DFT results

## rhombohedral NaBiS$_2$ (sodium bismuth sulfide) (R3m, no. 160)
DFT (PBEsol) results
hole effective mass (harmonic mean over directions): 0.880 m₀
G$_{VRH}$: 18.34 GPa
Young's modulus E in the Hill approximation: 48.19 GPa
elastic stiffness coefficient c$_{11}$: 84.30 GPa
elastic stiffness coefficient c$_{12}$: 28.75 GPa